Computed values

[r²SCAN] cubic SrTiO3 (space group Pm-3m), interstitial Ar: closest argon–titanium distance, charge state +2 = 2.38 Å